First-principles data

We ran r²SCAN on Si: the Si(001) surface with 2 P, 1 Si and 1 H added, structure bccd73 and found that its energy from the start is -0.37 eV.